* quartz (SiO<sub>2</sub>) [P3<sub>2</sub>21, no. 154], S incorporated on the O sublattice, charge +1, spin 1/2, about C1 symmetry, nucleus: O with 2 Si at 1.59 to 1.63 Å, 2.87 Å from the atom with the most spin: DD-PBE0 on HSE06 geometries ¹⁷O A<sub>iso</sub> -7.04 MHz, ¹⁷O axial hyperfine parameter b with A∥ = a + 2b -4.13 MHz, ¹⁷O NQCC -5.17 MHz, spin-up minus spin-down electron count in the atom's Voronoi cell 0.022 electrons